At the HSE06 on r²SCAN geometries level, an In atom (bonded to 5 O; 3.76 Å from the defect) at an O vacancy (charge 0; the missing O was bonded to 3 In; nearest metals In at 1.7 Å, In at 1.8 Å, In at 2.1 Å, In at 3.5 Å and In at 3.8 Å) in amorphous ternary oxide containing indium and zinc in a mole ratio of 5 to 1 (remark: such values missed their lab check, which had only other elements; a learned potential made the glass; it may ionize in a larger cell; the sign means little, as η is near 1) shows a ¹¹⁵In quadrupolar coupling constant C_Q of -82 MHz.

At the r2SCAN level, an In atom (bonded to 5 O; to 6 O without the defect; 2.50 Å from the defect) at an O vacancy (charge 0; the missing O was bonded to 1 In and 3 Zn; nearest metals Zn at 1.7 Å, Zn at 1.7 Å, Zn at 1.7 Å, In at 2.5 Å and In at 3.4 Å) in amorphous ternary oxide containing indium and zinc in a mole ratio of 1 to 5 (remark: such values missed their lab check, which had only other elements; a learned potential made the glass) shows a ¹¹⁵In quadrupolar coupling constant C_Q of -194 MHz and an asymmetry parameter of the nuclear quadrupole interaction of 0.32.

According to LAK on r²SCAN geometries, an In atom (bonded to 6 O; 2.65 Å from the defect) at interstitial H (charge +1; as a hydroxyl; nearest metals Ga at 2.4 Å, In at 2.6 Å, Zn at 2.9 Å, In at 3.1 Å and In at 3.2 Å) in amorphous indium gallium zinc oxide with an atomic ratio of In:Ga:Zn = 5:1:6 (remark: such values missed their lab check, which had only other elements; a learned potential made the glass) has a ¹¹⁵In quadrupolar coupling constant C_Q of -262 MHz.

At the r2SCAN level, an In atom (bonded to 6 O at 2.10 to 2.21 Å) in amorphous In-Ga-Zn oxide (In:Ga:Zn = 4:1:1) (defect-free, quenched sample 7) (remark: such values missed their lab check, which had only other elements; a learned potential made the glass) shows a ¹¹⁵In quadrupolar coupling constant C_Q of -102 MHz and an asymmetry parameter of the nuclear quadrupole interaction of 0.57.

At the r2SCAN level, an In atom (bonded to 6 O at 2.10 to 2.44 Å) in amorphous In-Ga oxide (In:Ga = 3:1) (defect-free, quenched sample 8) (remark: such values missed their lab check, which had only other elements; a learned potential made the glass) shows a ¹¹⁵In quadrupolar coupling constant C_Q of 285 MHz and an asymmetry parameter of the nuclear quadrupole interaction of 0.62.

According to r2SCAN, an In atom (bonded to 5 O; 3.45 Å from the defect) at an O vacancy (charge +2; the missing O was bonded to 1 In and 3 Zn; nearest metals Zn at 1.8 Å, Zn at 2.0 Å, In at 2.7 Å, Zn at 2.7 Å and In at 3.3 Å) in amorphous ternary oxide containing indium and zinc in a mole ratio of 2 to 1 (remark: such values missed their lab check, which had only other elements; a learned potential made the glass) has a ¹¹⁵In quadrupolar coupling constant C_Q of -184 MHz and an asymmetry parameter of the nuclear quadrupole interaction of 0.75.

According to r2SCAN, an In atom (bonded to 6 O; 3.63 Å from the defect) at an O vacancy with one H 3.0 Å away (charge -1; as H on metal; the missing O was bonded to 1 Ga and 2 Zn; the metals nearest to the vacant site are Ga at 1.6 Å, Zn at 1.7 Å, Zn at 2.0 Å, Zn at 3.0 Å and Zn at 3.2 Å) in amorphous In-Ga-Zn oxide (In:Ga:Zn = 5:1:3) (remark: such values missed their lab check, which had only other elements; a learned potential made the glass; it may ionize in a larger cell; metals trap two of the electrons, and in HSE06 such forms are almost never as stable as charge +1; the sign means little, as η is near 1) has a ¹¹⁵In quadrupolar coupling constant C_Q of 240 MHz and an asymmetry parameter of the nuclear quadrupole interaction of 0.98.

At the HSE06 on r²SCAN geometries level, an In atom (bonded to 6 O; 3.92 Å from the defect) at an O vacancy holding two H (charge 0; as two H on metals; the missing O was bonded to 1 In and 2 Ga; nearest metals In at 1.9 Å, Ga at 2.0 Å, Ga at 2.5 Å, Ga at 3.2 Å and Ga at 3.6 Å) in amorphous In-Ga-Zn oxide (In:Ga:Zn = 2:3:1) (remark: such values missed their lab check, which had only other elements; a learned potential made the glass; includes a lasting rearrangement of the glass) shows a ¹¹⁵In quadrupolar coupling constant C_Q of 276 MHz.

According to r2SCAN, an In atom (bonded to 4 O; to 5 O without the defect; 2.46 Å from the defect) at an O vacancy (charge 0; the missing O was bonded to 3 In and 1 Zn; nearest metals In at 1.7 Å, Zn at 1.9 Å, In at 2.5 Å, In at 2.6 Å and In at 3.2 Å) in amorphous indium gallium zinc oxide with an atomic ratio of In:Ga:Zn = 2:1:3 (remark: such values missed their lab check, which had only other elements; a learned potential made the glass; includes a lasting rearrangement of the glass; the sign means little, as η is near 1) has a ¹¹⁵In quadrupolar coupling constant C_Q of 264 MHz and an asymmetry parameter of the nuclear quadrupole interaction of 0.94.

According to LAK on r²SCAN geometries, an In atom (bonded to 5 O; to 6 O without the defect; 2.25 Å from the defect) at an O vacancy (charge 0; the missing O was bonded to 2 In and 1 Ga; nearest metals Ga at 1.6 Å, In at 2.0 Å, In at 2.3 Å, In at 3.6 Å and In at 3.7 Å) in amorphous In-Ga oxide (In:Ga = 1:1) (remark: such values missed their lab check, which had only other elements; a learned potential made the glass) has a ¹¹⁵In quadrupolar coupling constant C_Q of -319 MHz.

According to r2SCAN, an In atom (bonded to 5 O; 2.67 Å from the defect) at interstitial H (charge -1; as a hydroxyl; nearest metals Zn at 2.7 Å, In at 2.7 Å, Zn at 2.8 Å, Zn at 3.1 Å and Zn at 3.1 Å) in amorphous In-Zn oxide (In:Zn = 1:2) (remark: such values missed their lab check, which had only other elements; a learned potential made the glass; it may ionize in a larger cell; metals trap two of the electrons, and in HSE06 such forms are almost never as stable as charge +1; includes a lasting rearrangement of the glass) has a ¹¹⁵In quadrupolar coupling constant C_Q of 355 MHz and an asymmetry parameter of the nuclear quadrupole interaction of 0.77.

At the LAK on r²SCAN geometries level, an In atom (bonded to 6 O; 3.92 Å from the defect) at an O vacancy (charge +2; the missing O was bonded to 3 Ga; nearest metals Ga at 2.1 Å, Ga at 2.3 Å, Ga at 2.7 Å, Ga at 2.7 Å and Ga at 3.8 Å) in amorphous In-Ga oxide (In:Ga = 1:5) (remark: such values missed their lab check, which had only other elements; a learned potential made the glass) shows a ¹¹⁵In quadrupolar coupling constant C_Q of -205 MHz.

At the HSE06 on r²SCAN geometries level, an In atom (bonded to 6 O; 3.82 Å from the defect) at an O vacancy (charge 0; the missing O was bonded to 1 In and 2 Zn; nearest metals Zn at 1.7 Å, Zn at 1.8 Å, In at 1.8 Å, In at 3.2 Å and Ga at 3.5 Å) in amorphous indium gallium zinc oxide with an atomic ratio of In:Ga:Zn = 3:1:2 (remark: such values missed their lab check, which had only other elements; a learned potential made the glass) shows a ¹¹⁵In quadrupolar coupling constant C_Q of -260 MHz.

According to r2SCAN, an In atom (bonded to 6 O at 2.14 to 2.27 Å) in amorphous indium gallium zinc oxide with an atomic ratio of In:Ga:Zn = 3:2:1 (non-defective cell, melt-quench realization 7) (remark: such values missed their lab check, which had only other elements; a learned potential made the glass) has a ¹¹⁵In quadrupolar coupling constant C_Q of -60 MHz and an asymmetry parameter of the nuclear quadrupole interaction of 0.48.

According to r2SCAN, an In atom (bonded to 5 O; 3.70 Å from the defect) at an O vacancy (charge +2; the missing O was bonded to 1 In and 2 Ga; nearest metals Ga at 1.7 Å, Ga at 2.2 Å, In at 2.3 Å, Zn at 3.1 Å and In at 3.3 Å) in amorphous indium gallium zinc oxide with an atomic ratio of In:Ga:Zn = 2:1:1 (remark: such values missed their lab check, which had only other elements; a learned potential made the glass; includes a lasting rearrangement of the glass) has a ¹¹⁵In quadrupolar coupling constant C_Q of 124 MHz and an asymmetry parameter of the nuclear quadrupole interaction of 0.36.

At the LAK on r²SCAN geometries level, an In atom (bonded to 5 O; 3.33 Å from the defect) at interstitial H (charge +1; as a hydroxyl; nearest metals In at 2.7 Å, In at 2.8 Å, In at 3.0 Å, Ga at 3.2 Å and Ga at 3.3 Å) in low-density amorphous InGaZnO4 (5.53 g/cm³) (remark: such values missed their lab check, which had only other elements; a learned potential made the glass; includes a lasting rearrangement of the glass) shows a ¹¹⁵In quadrupolar coupling constant C_Q of -217 MHz.

At the LAK on r²SCAN geometries level, an In atom (bonded to 6 O; 3.72 Å from the defect) at an O vacancy (charge +2; the missing O was bonded to 4 In; nearest metals In at 2.3 Å, In at 2.5 Å, In at 2.5 Å, In at 3.1 Å and In at 3.6 Å) in amorphous indium gallium zinc oxide with an atomic ratio of In:Ga:Zn = 10:1:1 (remark: such values missed their lab check, which had only other elements; a learned potential made the glass; the sign means little, as η is near 1) shows a ¹¹⁵In quadrupolar coupling constant C_Q of 288 MHz.

According to LAK on r²SCAN geometries, an In atom (bonded to 6 O; 3.50 Å from the defect) at an O vacancy holding two H (charge +2; as one H on metal and a hydroxyl; the missing O was bonded to 2 Ga; nearest metals Ga at 1.8 Å, Ga at 2.0 Å, Ga at 2.7 Å, In at 3.3 Å and In at 3.5 Å) in amorphous In-Ga oxide (In:Ga = 1:2) (remark: such values missed their lab check, which had only other elements; a learned potential made the glass) has a ¹¹⁵In quadrupolar coupling constant C_Q of -119 MHz.

According to HSE06 on r²SCAN geometries, an In atom (bonded to 5 O at 2.00 to 2.25 Å) in amorphous In-Ga-Zn oxide (In:Ga:Zn = 3:1:1) (defect-free, quenched sample 7) (remark: such values missed their lab check, which had only other elements; a learned potential made the glass) has a ¹¹⁵In quadrupolar coupling constant C_Q of -247 MHz.

According to r2SCAN, an In atom (bonded to 5 O at 2.08 to 2.36 Å) in amorphous In2O3 (a-In2O3) (non-defective cell, melt-quench realization 7) (remark: such values missed their lab check, which had only other elements; a learned potential made the glass) has a ¹¹⁵In quadrupolar coupling constant C_Q of 235 MHz and an asymmetry parameter of the nuclear quadrupole interaction of 0.77.

At the HSE06 on r²SCAN geometries level, an In atom (bonded to 4 O; 3.34 Å from the defect) at an O vacancy (charge 0; the missing O was bonded to 3 Ga; nearest metals Ga at 2.2 Å, Ga at 2.3 Å, Ga at 2.3 Å, Zn at 2.8 Å and Ga at 3.1 Å) in amorphous indium gallium zinc oxide with an atomic ratio of In:Ga:Zn = 1:4:1 (remark: such values missed their lab check, which had only other elements; a learned potential made the glass; includes a lasting rearrangement of the glass) shows a ¹¹⁵In quadrupolar coupling constant C_Q of -143 MHz.

According to LAK on r²SCAN geometries, an In atom (bonded to 6 O; 3.76 Å from the defect) at an O vacancy holding one H (charge +1; as H on metal; the missing O was bonded to 2 In and 1 Ga; nearest metals In at 2.0 Å, Ga at 2.0 Å, In at 2.1 Å, Ga at 3.2 Å and Zn at 3.6 Å) in amorphous indium gallium zinc oxide with an atomic ratio of In:Ga:Zn = 2:1:2 (remark: such values missed their lab check, which had only other elements; a learned potential made the glass; includes a lasting rearrangement of the glass) has a ¹¹⁵In quadrupolar coupling constant C_Q of 105 MHz.